- the reaction cyclo[CCCHCHCH]* → CCHCHCHC* on Al-terminated D023-ZrAl3(110): rev-vdW-DF2 C-C distance in the transition state (breaking bond) 2.25 Å, magnitude of the transition state's imaginary frequency (rigid slab) 281 cm-1, net Bader charge on the adsorbate in the transition state -2.69 e, zero-point correction to the forward barrier -0.05 eV
- reaction CCHCHCHC* → CHCHCHC* + C* on Ru/Si-terminated CsCl-type RuSi(110) precovered with 14.4 Si per nm², 0.97 nm² cell: rev-vdW-DF2 (remark: the barrier may be too high, as the path starts above the reactants' lowest state; the surface itself rearranges; the layer rearranges into a higher form than its reference, and a lower one may exist) C-C distance in the transition state (breaking bond) 2.43 Å, magnitude of the transition state's imaginary frequency (rigid slab) 226 cm-1, net Bader charge on the adsorbate in the transition state -4.71 e, zero-point correction to the forward barrier -0.08 eV
- CC(O)CHCO* → OCCHCO* + C* on Rh(100): rev-vdW-DF2 C-C distance in the transition state (breaking bond) 2.14 Å, magnitude of the transition state's imaginary frequency (rigid slab) 311 cm-1, net Bader charge on the adsorbate in the transition state -1.02 e, zero-point correction to the forward barrier -0.07 eV
- step CHCHC* → CHC* + CH* on the (001) surface of η2-CuAl (b < c < a) with Al/Cu termination: rev-vdW-DF2 (remark: the surface itself rearranges; a much lower path may exist) C-C distance in the transition state (breaking bond) 1.96 Å, magnitude of the transition state's imaginary frequency (rigid slab) 187 cm-1, net Bader charge on the adsorbate in the transition state -3.22 e, zero-point correction to the forward barrier -0.10 eV
- splitting of surface-bound C₂H₆ into 2 surface-bound CH₃ fragments on aluminum-terminated NiAl(100): rev-vdW-DF2 C-C distance in the transition state (breaking bond) 2.29 Å, magnitude of the transition state's imaginary frequency (rigid slab) 644 cm-1, net Bader charge on the adsorbate in the transition state -0.43 e, zero-point correction to the forward barrier -0.16 eV
- CCHCHCHC* → CHCHCHC* + C* on Pt(111): rev-vdW-DF2 (remark: the barrier may be too low, as DFT didn't follow the whole path) C-C distance in the transition state (breaking bond) 2.22 Å, magnitude of the transition state's imaginary frequency (rigid slab) 176 cm-1, net Bader charge on the adsorbate in the transition state -0.39 e, zero-point correction to the forward barrier -0.05 eV
- CH₃CH(C)NCHCNC(CH)CH₂* → CH₃CH(C)NCHCNCCH₂* + CH* on Ni(111): rev-vdW-DF2 C-C distance in the transition state (breaking bond) 1.93 Å, magnitude of the transition state's imaginary frequency (rigid slab) 337 cm-1, net Bader charge on the adsorbate in the transition state -1.50 e, zero-point correction to the forward barrier -0.04 eV